{"formula": "Sb2TeSe2", "sg": "#160", "case": "antimony monovacancy (V_Sb), site 3a: 0 0 0.21", "xc": "r2SCAN+rVV10 with HSE06 band edges", "transition level above valence band (0/-1) [eV]": 0.00, "transition level below conduction band (0/-1) [eV]": 0.64, "transition level above valence band (-1/-2) [eV]": 0.01, "transition level below conduction band (-1/-2) [eV]": 0.64, "transition level above valence band (-2/-3) [eV]": 0.01, "transition level below conduction band (-2/-3) [eV]": 0.63}
{"formula": "Sr4HfO6", "sg": "#167", "case": "(02-21) facet, O termination above Sr2O (out of Sr2O2) and O, from the bulk band edges", "xc": "DFT-HSE06", "ionization energy [eV]": 5.32}
{"formula": "Eu2In", "sg": "#62", "case": "(101) facet, In termination above Eu and 2 Eu", "xc": "DFT-r2SCAN", "surface energy [J/m2]": 0.70}
{"formula": "stannite CZGeSe", "sg": "#121", "case": "copper monovacancy (V_Cu)", "xc": "DFT-HSE06", "transition level above valence band (0/-1) [eV]": 0.04, "transition level below conduction band (0/-1) [eV]": 0.89}
{"formula": "BaCuScTe3", "sg": "#63", "case": "(001) facet, a half layer of BaCuTe termination above Te, from the bulk band edges", "xc": "r2SCAN+rVV10", "electron affinity [eV]": 3.72}
{"formula": "In3AlAs4", "sg": "#215", "case": "arsenic-on-indium antisite defect (As_In)", "xc": "r2SCAN+rVV10 with HSE06 band edges", "transition level above valence band (+2/+1) [eV]": 0.34, "transition level below conduction band (+2/+1) [eV]": 0.69, "transition level above valence band (+1/0) [eV]": 0.74, "transition level below conduction band (+1/0) [eV]": 0.29}
{"formula": "Sr2ZnP2", "sg": "#36", "case": "zinc-on-phosphorus antisite defect (Zn_P), site 4a: 0 0.17 0.72", "xc": "r2SCAN+rVV10 with HSE06 band edges", "remark": "further charges may be stable", "unpaired electrons (charge +3)": 0.00, "unpaired electrons (charge +1)": 0.00, "unpaired electrons (charge 0)": 1, "unpaired electrons (charge -1)": 2, "unpaired electrons (charge -2)": 1}
{"formula": "VOF2", "sg": "P1", "case": "(010) surface, ending in F over F and V2OF, from the bulk band edges", "xc": "r2SCAN+U", "electron affinity [eV]": 5.83}